Computed values

HfZrO4 (Pc), Sc on Hf's site next to interstitial H, polar orthorhombic phase, Hf and Zr in alternate (001) planes, charge +1, spin 1/2, about C1 symmetry, nucleus: O with 1 Sc at 2.15 Å, 1 Hf at 2.26 Å and 1 Zr at 2.28 Å, with the most spin by PBEsol on HSE06 geometries => isotropic part of the ¹⁷O hyperfine tensor -21.7 MHz, ¹⁷O dipolar hyperfine coupling T (A∥ = a$_{iso}$ + 2T) -81.5 MHz, e²qQ/h for ¹⁷O -8.30 MHz, site spin magnetisation (Voronoi-cell integration) 0.552 electrons
HfSiO$_{4}$ (#141), Zn-on-Hf substitution (ZnHf), charge -1, spin 1/2, about Cs symmetry, nucleus: Si with 4 O at 1.57 to 1.67 Å, 1.67 Å from the atom with the most spin by PBEsol on HSE06 geometries (remark: this charge is never the stable one; the isotropic part lacks core polarization) => Si-29 contact hyperfine constant 22.8 MHz, silicon-29 dipolar hyperfine coupling constant (A∥ − A$_{iso}$)/2 -0.46 MHz
gas-phase oxidative addition of CH$_{4}$ to Ir(CH$_{2}$CHCH$_{2}$)(CO)$_{3}$ to form IrH(CH$_{2}$CHCH$_{2}$)(CH$_{3}$)(CO)$_{3}$ by PW6B95-D3(BJ)//ωB97X-D3(BJ) (remark: the same calculation in ωB97M-V missed its lab check on activation energies) => enthalpy of the singlet transition state relative to the separated reactants at 298 K 170.9 kJ/mol
W lattice diffusion in bcc Mo by PBEsol (remark: the same calculation in r2SCAN missed its lab check) => Arrhenius activation energy for diffusion, including any point-defect formation term 4.47 eV
Sc-substituted polar orthorhombic Hf$_{0.25}$Zr$_{0.75}$O$_{2}$ with Sc on 6.25% of cation sites and 1.56% of the O sites vacant to compensate it, stress-free, one Zr$_{23}$Hf$_{7}$Sc$_{2}$O$_{63}$ SQS, homogeneous ferroelectric reversal, oxygen shifting across the cation planes via the Pbcm phase by r²SCAN (remark: the same calculation in r2SCAN+rVV10 missed its lab check; real films switch at far lower fields) => intrinsic coercive field for forward switching, from the steepest slope of the energy path 16.5 MV/cm, E$_{c}$,int from the path's maximum slope, backward direction 16.4 MV/cm
gaseous CoOF, name: fluorooxocobalt by binary-encounter-Bethe (BEB) theory on G0W0 levels//ωB97X-D3(BJ) (remark: not checked against measurements) => Maxwellian EII rate coefficient at kT_e = 2 eV 5.3e-17 m³/s, Maxwellian EII rate coefficient at kT_e = 3 eV 6.1e-16 m³/s, Maxwellian EII rate coefficient at kT_e = 5 eV 5.1e-15 m³/s, Maxwellian EII rate coefficient at kT_e = 10 eV 3.2e-14 m³/s
β-Si$_{3}$N$_{4}$(0001) surface with 6.0 NH$_{2}$/nm² and 6.0 NH/nm², reaction N-SiH2(NEt2)* + NH2 → N-SiH2(NEtCHMe)* + NH3 (hydrogen abstraction by a radical; following N-H* + SiH2(NEt2)2 → N-SiH2(NEt2)* + HNEt2; the grafted Si is bonded to one NH of the surface), simulation box cross-sectional area: 1.50 nm2 by rev-vdW-DF2//r2SCAN+rVV10 (remark: not checked against measurements) => activation energy E$_{a}$ measured from the adsorbed state -0.05 eV, E$_{TS}$ relative to the separated reactants -0.28 eV, reverse barrier from the adsorbed products 0.78 eV, overall E$_{a}$ (max. rise from any state to a later state, incl. desorption) 0.16 eV
splitting of chemisorbed AlH$_{2}$I into adsorbed AlHI and a hydrogen adatom on Al-terminated NiAl(100) by r2SCAN+rVV10//rev-vdW-DF2 (remark: this method puts whole depositions too far uphill) => reaction energy for separately adsorbed reactants and products -0.05 eV
interstitial C at the Σ5 (310)[001] symmetric tilt grain boundary in fluorite CoSi2, one solute atom per 0.89 nm² by r²SCAN (remark: not checked against measurements; it's nearly two separate defects in one place) => segregation energy from its most stable form, which pushes one Co off its site into an interstice, in bulk CoSi2 (negative if bound) (most stable site) -1.33 eV
monoclinic HfO$_{2}$, vanadium-on-Hf substitution, charge -2, spin 3/2, about C1 symmetry, nucleus: O with 2 Hf at 1.98 to 2.06 Å and 1 V at 2.15 Å, 2.15 Å from the atom with the most spin by DD-PBE0 on HSE06 geometries => isotropic part of the ¹⁷O hyperfine tensor 2.83 MHz, ¹⁷O dipolar hyperfine coupling T (A∥ = a$_{iso}$ + 2T) -0.24 MHz, e²qQ/h for ¹⁷O -0.80 MHz, site spin magnetisation (Voronoi-cell integration) 0.033 electrons
OH-terminated α-cristobalite SiO$_{2}$(101), 4.9 single SiOH/nm², reaction O-Fe(iPr-amd)* + HCOOH → O-Fe(O2CH)* + HiPr-amd (co-reactant's ligand exchange; following O-H* + Fe(iPr-amd)2 → O-Fe(iPr-amd)* + HiPr-amd; the grafted Fe is bonded to one O and one OH of the surface; iPr-amd = N,N'-diisopropylacetamidinato), slab model with a 1.63 nm² lateral cell by HSE06-D3(BJ)//r2SCAN+rVV10 (remark: not checked against measurements) => E$_{ads}$ of the unreacted molecule (negative = bound) -0.72 eV, reaction energy ΔE, separated reactants → separated products 0.18 eV, E(separated products, best site found) − E(separated reactants) -0.06 eV, reaction energy from separated reactants to adsorbed products, before desorption -1.16 eV, E$_{des}$ of the gaseous product 1.34 eV
(Be, Si)-codoped w-GaN with Be on 4.17% and Si on 4.17% of cation sites, zero stress, single Ga$_{44}$Be$_{2}$Si$_{2}$N$_{48}$ SQS, lowest-energy unconstrained switching path found, 48 f.u. reversed by r²SCAN (remark: not checked against measurements) => polarization switching barrier 111.7 meV per formula unit